First-principles data

When oxygen interstitial close to the amorphous ZrO2/amorphous Al2O3 interface (interface 2, 0.2 Å into a-Al2O3, bonds to 1 Al + 1 O + 2 Zr (q = 0) and to 1 Al + 2 Zr (q = -2)) is calculated with HISS (remark: one site in one model; a metastable level in HSE06; the same calculation in HSE06 missed its lab check), the (0/-1) charge transition level above the a-ZrO2 VBM is 3.02 eV. When interstitial O near the interface of amorphous ZrO2 on amorphous SiO2 (0.8 Å into the amorphous ZrO2 from interface 1, bonded to 2 O at charge +2, bonded to 3 Zr at charge -2) is calculated with DFT (r2SCAN) (remark: one site in one model; a metastable level in HSE06; the defect moves or rebonds away from this site; not converged with the cell's size; its depth differs with its charge; the same calculation in HSE06 missed its lab check), the (0/-1) charge transition level above the a-ZrO2 VBM is 1.30 eV and the (-1/-2) charge transition level above the a-ZrO2 VBM is 0.53 eV.